PET-MAD-S 1.6 (machine-learned potential) predicts that Hf2AlC MAX phase (space group P63/mmc) has a shear modulus (Hill average) of 112.9 GPa, a Young's modulus (Hill average) of 263.9 GPa, an elastic constant C11 of 291.4 GPa, an elastic constant C12 of 49.65 GPa, an elastic constant C13 of 65.90 GPa and an elastic constant C33 of 250.2 GPa.
rVV10 gives COTe (space group R3m) a shear modulus (Hill average) of 5.02 GPa, a Young's modulus (Hill average) of 12.72 GPa, an elastic constant C11 of 12.66 GPa, an elastic constant C12 of 5.00 GPa and an elastic constant C13 of 2.83 GPa.
MACE-MPA-0 (machine-learned potential) predicts that InB4PSb4 (space group I-4) has a shear modulus (Hill average) of 32.36 GPa, a Young's modulus (Hill average) of 86.95 GPa, an elastic constant C11 of 126.5 GPa, an elastic constant C12 of 76.60 GPa, an elastic constant C13 of 75.13 GPa and an elastic constant C33 of 126.2 GPa.
SevenNet-l3i5 (machine-learned potential) predicts that SrMgF4 (space group I41/a) has a shear modulus (Hill average) of 13.57 GPa, a Young's modulus (Hill average) of 37.83 GPa, an elastic constant C11 of 95.86 GPa, an elastic constant C12 of 56.65 GPa, an elastic constant C13 of 36.63 GPa and an elastic constant C33 of 85.77 GPa.
MACE-MPA-0 (machine-learned potential) predicts that rock-salt ScP (space group Fm-3m) has a shear modulus (Hill average) of 72.95 GPa, a Young's modulus (Hill average) of 175.9 GPa, an elastic constant C11 of 233.6 GPa, an elastic constant C12 of 32.44 GPa, an elastic constant C44 of 58.70 GPa and a Poisson's ratio (Hill average) of 0.205.
PBEsol gives LiIrSi2O6 (space group R3) a shear modulus (Hill average) of 104.4 GPa, a Young's modulus (Hill average) of 270.3 GPa, an elastic constant C11 of 411.7 GPa, an elastic constant C12 of 143.3 GPa and an elastic constant C13 of 130.8 GPa.
SevenNet-0 (machine-learned potential) predicts that Pd9CoSn2 (space group P4/mmm) has a shear modulus (Hill average) of 40.41 GPa, a Young's modulus (Hill average) of 111.9 GPa, an elastic constant C11 of 203.3 GPa, an elastic constant C12 of 143.2 GPa, an elastic constant C13 of 146.1 GPa and an elastic constant C33 of 183.6 GPa.
PBEsol gives MnFe3Al4 (space group P4/mmm) a shear modulus (Hill average) of 105.9 GPa, a Young's modulus (Hill average) of 265.1 GPa, an elastic constant C11 of 273.7 GPa, an elastic constant C12 of 125.5 GPa, an elastic constant C13 of 138.0 GPa and an elastic constant C33 of 252.3 GPa.
SevenNet-l3i5 (machine-learned potential) gives Li2BaCrO4 (space group I-42m) a shear modulus (Hill average) of 27.96 GPa, a Young's modulus (Hill average) of 74.17 GPa, an elastic constant C11 of 118.3 GPa, an elastic constant C12 of 50.09 GPa, an elastic constant C13 of 53.91 GPa and an elastic constant C33 of 91.78 GPa.
PET-OMAD-S (machine-learned potential) predicts that LuScNb2Si2 (space group Ima2) has a shear modulus (Hill average) of 42.15 GPa, a Young's modulus (Hill average) of 111.6 GPa, a highest zone-centre vibration of the computed cell of 322.9 cm⁻¹, a Poisson's ratio (Hill average) of 0.324, a longitudinal speed of sound in a polycrystal of 4.854 km/s and a transverse speed of sound in a polycrystal of 2.479 km/s.
PET-MAD-S 1.6 (machine-learned potential) predicts that MgSn2Sb2 (space group Cmc21) has a shear modulus (Hill average) of 13.37 GPa, a Young's modulus (Hill average) of 35.50 GPa, a Poisson's ratio (Hill average) of 0.328, a longitudinal speed of sound in a polycrystal of 3.002 km/s, a transverse speed of sound in a polycrystal of 1.518 km/s and an elastic Debye temperature of 165.0 K.
PET-OMat-S (machine-learned potential) predicts that CoCuAl2 (space group I4/mmm) has a shear modulus (Hill average) of 66.62 GPa, a Young's modulus (Hill average) of 173.2 GPa, an elastic constant C11 of 260.5 GPa, an elastic constant C12 of 54.70 GPa, an elastic constant C13 of 122.1 GPa and an elastic constant C33 of 180.0 GPa.
PBEsol predicts that Be2Sn2P3Sb (space group C2) has a shear modulus (Hill average) of 44.77 GPa, a Young's modulus (Hill average) of 110.7 GPa, a Poisson's ratio (Hill average) of 0.237, a longitudinal speed of sound in a polycrystal of 5.323 km/s and a transverse speed of sound in a polycrystal of 3.126 km/s.
MACE-MPA-0 (machine-learned potential) predicts that NiCrSb2 (space group P63/mmc) (remark: not the ground state) has a shear modulus (Hill average) of 29.49 GPa, a Young's modulus (Hill average) of 75.82 GPa, an elastic constant C11 of 90.83 GPa, an elastic constant C12 of 38.76 GPa, an elastic constant C13 of 45.17 GPa and an elastic constant C33 of 90.99 GPa.
LDA gives Kr (space group Fm-3m) a shear modulus (Hill average) of 3.27 GPa, a Young's modulus (Hill average) of 8.47 GPa, an elastic constant C11 of 9.57 GPa, an elastic constant C12 of 5.67 GPa and an elastic constant C44 of 4.62 GPa.
Stillinger-Weber (force field) predicts that Zn5HgS6 (space group P1) (remark: doubtful: it relaxed to a cell whose proportions differ from the given one's by over 8%) has a shear modulus (Hill average) of 32.60 GPa, a Young's modulus (Hill average) of 90.97 GPa, a Poisson's ratio (Hill average) of 0.395, a longitudinal speed of sound in a polycrystal of 6.092 km/s, a transverse speed of sound in a polycrystal of 2.535 km/s and an elastic Debye temperature of 316.5 K.
MACE-MPA-0+D3(BJ) (machine-learned potential) predicts that CsTlHg2Sb2 (space group P-3m1) has a shear modulus (Hill average) of 9.72 GPa, a Young's modulus (Hill average) of 25.32 GPa, an elastic constant C11 of 52.42 GPa, an elastic constant C12 of 27.97 GPa, an elastic constant C13 of 19.63 GPa and an elastic constant C33 of 15.39 GPa.
PET-MAD-S 1.6 (machine-learned potential) predicts that Nb3W7 (space group C2/m) has a shear modulus (Hill average) of 93.03 GPa, a Young's modulus (Hill average) of 240.6 GPa, a Poisson's ratio (Hill average) of 0.293, a longitudinal speed of sound in a polycrystal of 4.500 km/s, a transverse speed of sound in a polycrystal of 2.433 km/s and an elastic Debye temperature of 317.3 K.
PET-MAD-S 1.6 (machine-learned potential) predicts that Sc6PBi5 (space group C2/m) has a shear modulus (Hill average) of 33.06 GPa, a Young's modulus (Hill average) of 84.75 GPa, a Poisson's ratio (Hill average) of 0.282, a longitudinal speed of sound in a polycrystal of 3.878 km/s, a transverse speed of sound in a polycrystal of 2.137 km/s and an elastic Debye temperature of 240.2 K.
PET-OMat-S (machine-learned potential) predicts that Ti5Ag3Ga2 (space group P3m1) has a shear modulus (Hill average) of 31.63 GPa, a Young's modulus (Hill average) of 85.78 GPa, an elastic constant C11 of 137.4 GPa, an elastic constant C12 of 95.57 GPa, an elastic constant C13 of 64.78 GPa and an elastic constant C33 of 168.6 GPa.
PET-OMat-S (machine-learned potential) gives Mn2Co3In (space group Cmmm) a shear modulus (Hill average) of 79.88 GPa, a Young's modulus (Hill average) of 204.4 GPa, a Poisson's ratio (Hill average) of 0.279, a longitudinal speed of sound in a polycrystal of 5.461 km/s, a transverse speed of sound in a polycrystal of 3.022 km/s and an elastic Debye temperature of 429.6 K.
PET-OMat-S (machine-learned potential) gives ScAgV2O7 (space group C2) a shear modulus (Hill average) of 30.22 GPa, a Young's modulus (Hill average) of 81.24 GPa, a Poisson's ratio (Hill average) of 0.344, a longitudinal speed of sound in a polycrystal of 5.740 km/s, a transverse speed of sound in a polycrystal of 2.798 km/s and an elastic Debye temperature of 385.2 K.
PET-OMat-S (machine-learned potential) predicts that Ba2Sr2SnS5 (space group P1) (P1 order with 56% unlike pairs) has a shear modulus (Hill average) of 23.62 GPa, a Young's modulus (Hill average) of 58.54 GPa, a highest zone-centre vibration of the computed cell of 257.1 cm⁻¹, a Poisson's ratio (Hill average) of 0.239, a longitudinal speed of sound in a polycrystal of 4.137 km/s and a transverse speed of sound in a polycrystal of 2.422 km/s.
MACE-MPA-0 (machine-learned potential) gives Cd6BeTe7 (space group R3m) a shear modulus (Hill average) of 12.03 GPa, a Young's modulus (Hill average) of 32.48 GPa, an elastic constant C11 of 53.18 GPa, an elastic constant C12 of 27.54 GPa, an elastic constant C13 of 23.93 GPa and an elastic constant C33 of 68.58 GPa.